Calculated properties

r²SCAN + Landauer transport predicts that interstitial C at the asymmetric 61.9° grain boundary (1 -5 5)/(-7 -1 1) (Σ17) in bcc Mo (site ranked 20 of 64 from the most stable by a learned potential, 0.71 solute atoms per nm²) (remark: this method missed its lab check on pure metals' clean boundaries) has an excess specific resistance relative to the clean boundary of 0.026 fΩ m², a specific resistance (resistance × area) of 0.978 fΩ m², an average reflection probability R for electrons incident from the (1 -5 5) grain of 52.8 %, an average reflection probability R for electrons incident from the (-7 -1 1) grain of 55.3 % and a Landauer conductance divided by cross-sectional area of 0.5525 ×10¹⁵ S/m².
LAK + Landauer transport gives fcc Cu asymmetric Σ75 grain boundary (3 -4 0)/(2 -11 10) (52.2°) with interstitial C (site ranked 10 of 70 from the most stable by a learned potential, 1.04 solute atoms per nm²) (remark: the same calculation in r2SCAN missed its lab check on pure metals' clean boundaries) an excess specific resistance relative to the clean boundary of 0.059 fΩ m², a specific resistance (resistance × area) of 0.260 fΩ m², an average reflection probability R of 23.3 % and a Landauer conductance divided by cross-sectional area of 0.8946 ×10¹⁵ S/m².
LAK + Landauer transport gives Al at the (11-22)[1-100] symmetric tilt grain boundary in hcp Ru (substituting for Ru, 1.06 solute atoms per nm²) (remark: the same calculation in r2SCAN missed its lab check on pure metals' clean boundaries; may not be converged) an excess specific resistance relative to the clean boundary of 0.094 fΩ m², a specific resistance (resistance × area) of 0.488 fΩ m², an average reflection probability R of 45.1 % and a Landauer conductance divided by cross-sectional area of 0.9250 ×10¹⁵ S/m².
PBEsol + Landauer transport gives Al at the Σ5 (310)[001] symmetric tilt grain boundary in fcc Rh (substituting for Rh, 4.38 solute atoms per nm²) (remark: the same calculation in r2SCAN missed its lab check on pure metals' clean boundaries; may not be converged) an excess specific resistance relative to the clean boundary of 0.193 fΩ m², a specific resistance (resistance × area) of 0.736 fΩ m², an average reflection probability R of 63.4 % and a Landauer conductance divided by cross-sectional area of 0.8607 ×10¹⁵ S/m².